## TaN(100) slab (cubic polymorph), initially bare, with O surface coverage of 20.8 atoms per square nanometre, reaction 1/2 O2(g) → O(surface), cell area 0.77 nm²
RPBE//r2SCAN+rVV10 results
remark: not checked against measurements; a rebuilt layer, which a real surface needn't reach; r2SCAN+rVV10's magnetism here may be an artefact; the slab may be too thin; the starting surface has a lower form
mean reaction energy (from zero up to this coverage): -3.88 eV
mean reaction energy (from 15.6 per nm² up to this coverage): -4.54 eV

## amorphous gallium-zinc oxide (2:1 Ga:Zn), Ga atom (bonded to 4 O; to 5 O without the defect; 1.45 Å from the defect) at an O vacancy (charge 0; the missing O was bonded to 3 Ga; nearest metals Ga at 1.4 Å, Ga at 2.2 Å, Ga at 2.8 Å, Zn at 3.3 Å and Ga at 3.3 Å)
r2SCAN meta-GGA results
remark: such values missed their lab check; a learned potential made the glass
quadrupole coupling C_Q of ⁷¹Ga: 11.6 MHz
field-gradient asymmetry η: 0.89

## the aqueous equilibrium [Hf(C2H3O2)(OH)(H2O)4]²⁺ + C2H4O2 ⇌ [Hf(C2H3O2)2(H2O)4]²⁺ + H2O, ligand, in any protonation state: acetate
ωB97M-V/SMD//B3LYP-D4 with no outer waters results
remark: not checked against measurements, and ωB97M-V/SMD's mean absolute error on binding constants is 9.3 log units
log10 of the equilibrium constant at 25 °C: 1.9
standard Gibbs energy of reaction at 25 °C: -11.0 kJ/mol

## monoclinic HfO₂, pair made of a Nb atom occupying a Hf lattice site and a H interstitial (Nb_Hf–Hᵢ), spin-polarized, total moment 1 μB at charge state -1 and 2 μB at charge state -2, not the lowest-energy structure but a metastable one at charge state -1
r2SCAN meta-GGA results
remark: the pair isn't bound at some charges; such values missed their lab check
relaxation energy (charge -1, from the geometry of charge -2): 0.88 eV
Huang Rhys factor (charge -1, from the geometry of charge -2): 17
effective phonon energy (charge -1, along the -1/-2 configuration coordinate): 46 meV
relaxation energy (charge -2, from the geometry of charge -1): 0.83 eV
Huang Rhys factor (charge -2, from the geometry of charge -1): 16
effective phonon energy (charge -2, along the -1/-2 configuration coordinate): 43 meV

## rhombohedral perovskite LaAlO₃, pair made of a N atom occupying an O lattice site and a Si atom occupying an Al lattice site (NO–SiAl), charge +1, C1 symmetry, atom: the defect's N, with 1 Si, 1 Al and 3 La as neighbours
RPBE at r2SCAN's lattice results
single-atom (Einstein) wavenumber (stiffest axis, with all other atoms held): 659 cm-1

## the transition state of the gas-phase abstraction Ru(MeCp)2 + OH → Ru(cyclo[C(CH2)CHCHCHCH])(MeCp) + H2O, doublet path
ωB97X-D3(BJ) results
magnitude of the imaginary frequency: 962 cm-1
total Hirshfeld charge on the first reactant's atoms: 0.12 e
net spin population on the first reactant's atoms: 0.37

## TaF5 adsorbed on Si-terminated TaSi2(10-12) precovered with 3.9 N(CH3)2 per nm², 1.53 nm² cell
optB88-vdW//rev-vdW-DF2 results
remark: the same calculation in rev-vdW-DF2 missed its lab check on clean surfaces
adsorption energy (negative if bound): -0.46 eV

## hydroxyl-terminated bixbyite In₂O₃(111) with 3.4 bridging OH groups per square nanometer, surface O atom (bonded to 3 In, and to In of the adsorbate; 0.4 Å below the adsorbate-free surface's top heavy atom) beside the adsorbed product of the step O-InMe2* + H2O2 → O-InMe(OMe)* + H2O (earlier: InMe3 binds at O-H and loses Me as CH4), areal coverage of 0.56 per square nanometer
PBEsol ΔSCF on r2SCAN+rVV10 geometries results
remark: its lab check passed, but had no case like this; the product may have lower forms
core-level O 1s binding energy (from the vacuum level of the adsorbate-free surface, calibrated to one measured line): 534.41 eV
core-level O 1s binding-energy shift (relative to the substrate's own line): 0.35 eV